crystal	symmetry	system	theory	volume per atom [Å^3/atom]
Hf₃N₂	R3m	ε_biax = +0.8% in the (10-10) plane	DFT (PBEsol)	13.8
CuGeO₂	P4/nmm	-	MACE-MPA-0 (machine-learned potential)	14.9